With r2SCAN meta-GGA, we obtain for FeCo2AlC in P4/mmm a volume of 10.3 Å³ per atom.

With r2SCAN meta-GGA, we obtain for Ga4Zn3AgY2 in P-4m2, #115 a volume of 18.3 Å³ per atom.